{"formula": "atomic H adsorbed on bare Re(0001)", "case": "coverage 0.95 per nm²", "xc": "r²SCAN+rVV10", "shortest bond from adsorbate H to surface Re [Å]": 1.94}